formula	symmetry	system	functional	remark	magnetization M [μB/atom]
Al2 Mn1 V1	P4/mmm, no. 123	-1.5% (001) biaxial strain	OFR2	-	0.7
Fe7Ni	Pmmm	+2% biaxial strain in the (100) plane	DFT-PBEsol	-	2.2
Mg1 Mn1 Si1	P4/nmm, no. 129	uniaxial strain ε = +1.2% along [001]	DFT-PBEsol	-	0.6
Mo2 Nb1 Se4 Te2	P-6m2, no. 187	uniaxial strain ε = +0.8% along [11-20]	HSE06+D3(BJ)	-	0.1
Cu4 Fe1 S7 Si2	C2, no. 5	-	WC	not the ground state	0.3
Co1 Fe12 Pt3	P4/mmm, no. 123	-	TM	-	2.2
Mn2 N1	P-31m, no. 162	-	OFR2	-	1.4
Cu1 F6 Zr1	Fm-3m, no. 225	in the ZrAuF6 lattice	DFT (r2SCAN)	-	0.1